Calculated properties

With RPBE on r²SCAN geometries, we obtain for dissolved Y in RuTi [Pm-3m] (rich limits set by the pure elements or spontaneous vacancies, ignoring other compounds) (remark: the same calculation in r2SCAN missed its lab check; may not be converged with the cell's size; this route is in doubt) an equilibrium activation energy of diffusion by Ru vacancies, from its most stable site (Ru-rich) of 9.52 eV and an equilibrium activation energy of diffusion by Ru vacancies, from its most stable site (Ti-rich) of 5.08 eV.

Calculations on dissolved Sc in Al3 Ru2 [I4/mmm] (rich limits set by the pure elements or spontaneous vacancies, ignoring other compounds) with optB86b-vdW on r²SCAN geometries (remark: the same calculation in r2SCAN missed its lab check; this route is in doubt) yield an equilibrium activation energy of diffusion by Ru vacancies, from its most stable site (Ru-rich) of 7.36 eV, an equilibrium activation energy of diffusion by Al vacancies, from its most stable site (Ru-rich) of 2.94 eV, an equilibrium activation energy of diffusion by Ru vacancies, from its most stable site (Al-rich) of 3.31 eV and an equilibrium activation energy of diffusion by Al vacancies, from its most stable site (Al-rich) of 4.47 eV.